Simulation summary

PBEsol predicts that CsYTl2I6 in R3 has a formation energy of -1.29 eV/atom.

As measured, TiN (face-centred cubic, Fm-3m) has a formation enthalpy of -80.5 kcal/mol. RPA@r²SCAN predicts that TiN in P63/mmc (started as P63/mmc) has a formation energy of -1.58 eV/atom.